Calculated properties

amorphous WO3, reaction W-O + NH3 → W-NH2 + H-O of one molecule with one W-O bond, at one 1.83 Å bond picked for a low product, with the attacked W bonded to 6 O, and the leaving O to 2 W at an angle of 112° to the bond, in the product by r2SCAN+rVV10 (remark: a learned potential made the glass; other bonds change too; its cells are open ones, with large voids; the attacked bond doesn't fully break) => distance from the attacked W to the leaving O 2.02 Å, distance from the attacked W to the molecule's N 1.92 Å, distance from the molecule's N to the transferred H 2.50 Å, distance from the leaving O to the transferred H 0.98 Å